{"formula": "InAl4N2P3", "sg": "R3m", "xc": "HSE06", "formation energy per atom [eV/atom]": -0.57}